LiFeP in P4/nmm, Cl substituting for P, 1 in 8 | r²SCAN+SOC (remark: doubtful: it includes the strain energy of another functional's geometry) | substitution energy E$_{sub}$: 1.74 eV
orthorhombic LaAgHf$_{2}$O$_{6}$ in Pmn2$_{1}$, No. 31, Cl on the O site (ClO) (site 3 of 4), 1 in 24 | DFT-PBE (remark: doubtful) | substitution energy E$_{sub}$: 4.24 eV